DFT results

With transition-state theory on r2SCAN+rVV10, we obtain for the reaction O-H* + MoO2Br2 → O-MoO2Br* + HBr at a full inhibitor layer of (dimethylamino)trimethylsilane (bound by SiMe3(NMe2) + H* → SiC3H9* + C2H7N; 2.8 per nm²) on amorphous SiO2 with 4.1 OH per nm² (1.45 nm² cell, gas at 10 Pa) (remark: not checked against measurements; one patch of a glass that a learned potential made; the slab has a lower form; with estimated vibrations) a Arrhenius activation energy of the reaction from the adsorbed state (400 °C) of 1.17 eV, a log10 of the prefactor of the reaction from the adsorbed state in s⁻¹ (400 °C) of 11.9, a log10 of the rate constant of the reaction from the adsorbed state in s⁻¹ (400 °C) of 3.1, a log10 of the reverse rate constant in s⁻¹ (400 °C) of 6.3 and a log10 of the reaction probability per collision (400 °C) of -11.5.

With transition-state theory on ωB97M-V//r2SCAN+rVV10, we obtain for the reaction N-H* + SiH3(nBu) → N-SiH2(nBu)* + H2 (SiH3(nBu) = butylsilane) on amorphous Si3N4 with 4.3 NH2 and 4.3 NH per nm² (1.16 nm² cell, gas at 10 Pa) (remark: r2SCAN+rVV10 missed its lab check on sticking probabilities; its edge-sharing tetrahedra may be unusually reactive; one patch of a glass that a learned potential made; the slab has a lower form) a Arrhenius activation energy of the reaction from the adsorbed state (250 °C) of 1.58 eV, a log10 of the rate constant of the reaction from the adsorbed state in s⁻¹ (250 °C) of -3.6, a log10 of the reverse rate constant in s⁻¹ (250 °C) of -8.7 and a log10 of the reaction probability per collision (250 °C) of -14.6.